DFT results

* InSb (F-43m) with Mg on 1.56% of the In sites (2.3×10²⁰ cm⁻³), periodic array of neutral dopants, at the undoped r2SCAN+rVV10 lattice, no spin-orbit coupling: LAK on r²SCAN geometries (remark: not checked against measurements) energy difference between the valence band edge and the Fermi level (Ev − EF) 0.123 eV, conduction band minimum relative to the Fermi level 0.493 eV
* amorphous In-Ga-Zn-O (In:Ga:Zn = 1:4:1), Ga atom (with a share of the trapped electrons; neighbours O at 1.87, 1.93 and 2.01 Å; nearest metal In at 2.56 Å; 3.28 Å from the defect) at interstitial H (charge -1; as a hydroxyl; nearest metals In at 2.4 Å, Ga at 2.5 Å, Ga at 2.7 Å, In at 2.8 Å and In at 2.8 Å): LAK ΔSCF on r²SCAN geometries (remark: not checked against measurements; a learned potential made the glass; metals trap two of the electrons, and in HSE06 such forms are almost never as stable as charge +1; includes a lasting rearrangement of the glass; without the cell's charged background, about 0.2 eV higher per unit of positive charge) Ga 2p XPS binding energy shift vs. the mean over Ga atoms in the defect-free film -0.45 eV
* 2H-AlN, point defect Zr_Al, charge -1, spin 1, about C3v symmetry, nucleus: N with 4 Al at 1.92 to 1.93 Å and 1 Zr at 2.66 Å, 2.66 Å from the atom with the most spin: PBEsol on HSE06 geometries ¹⁴N Fermi contact hyperfine constant -0.99 MHz, axial part b of the ¹⁴N hyperfine interaction (A∥ = a_iso + 2b) -0.61 MHz, quadrupolar coupling constant CQ for nitrogen-14 0.80 MHz, net spin within the atom's Voronoi cell 0.068 electrons
* clean Ge(100)-p(2×2) buckled-dimer surface after addition of 3.1 Br atoms per nm², recoil ejection of Br from the surface, single trajectory, topmost Br bonded to 1 surface Ge atom and given 3.893 eV of kinetic energy along the outward normal, 1.28 nm² supercell, T = 0 K: r²SCAN molecular dynamics normal kinetic energy of the Br atom at 17.31 fs 3.18 eV, normal kinetic energy of the Br atom at 38.36 fs 2.14 eV, normal kinetic energy of the Br atom at 64.44 fs 1.30 eV, normal kinetic energy of the Br atom at 97.89 fs 0.75 eV, normal kinetic energy of the Br atom at 133.89 fs 0.53 eV